Task: estimate the r²SCAN result for a two-dimensional structure of tellurantimony (antimony tritelluride) (2-layer-thick film).
Answer: ionization potential 4.8 eV